DFT results

1. wurtzite GaN (space group P63mc), Cu on Ga's site, charge +1, spin 3/2, about C3v symmetry, nucleus: Ga with 4 N at 1.94 to 1.96 Å, 5.2 Å from the atom with the most spin: r²SCAN on HSE06 geometries C$_Q$(⁶⁹Ga) 5.30 MHz, net spin within the atom's Voronoi cell -0.001 electrons